hexagonal lanthana, oxygen vacancy complexed with an aluminum substitutional on lanthanum (V<sub>O</sub>–Al<sub>La</sub>), Q = +2, at O sites with 6, 4 and 4 nearest neighbours, C1 point symmetry
functional: r2SCAN
mean separation of the defect's aluminum atom from 4 neighbouring oxygen atoms: 1.812 Å
net spin magnetic moment: 0 Bohr magnetons